Computed values

Task: estimate the PBEsol result for Na₂Ba₂UO₂S₄ (P1̄) (under biaxial strain of +1.5% in the (001) plane) (remark: without LO-TO splitting).
Answer: highest zone-center phonon frequency 665 cm-1